Formula, System, Theory, Remark, "Reaction energy per added molecule (on going from 2.20 to 3.30 per nm², negative if favourable) [eV]", "Reaction energy per added molecule (on going from 3.30 to 4.95 per nm², negative if favourable) [eV]"
"bare tetragonal SrTiO3(001), TiO2-ended", "ordered monolayer of the sulfonic acid C18H38O3S (R-SO3H → RSO3* + H*, R = octadecyl, H* on a surface anion)", optB88-vdW on rev-vdW-DF2 geometries, "not checked against measurements; a small difference, which magnifies errors", -5.5, -3.0